Simulation summary

At the r2SCAN+rVV10 level, Ag_Mo in free-standing monolayer 2H-MoSe2 (remark: not checked against measurements) shows an energy to form the neutral defect, taking Ag(fcc) and Mo(bcc) as reference states of 5.60 eV.
According to hybrid DFT (HSE06), substitutional defect Si_Se in an unsupported 1T-HfSe2 sheet one monolayer thick (remark: a lower bound, as the guest's own compounds aren't counted; not checked against measurements) has an energy of formation when neutral, hafnium-rich, taking silicon from its diamond-structure crystal of 2.36 eV and an energy of formation when neutral, selenium-rich, taking silicon from its diamond-structure crystal of 4.69 eV.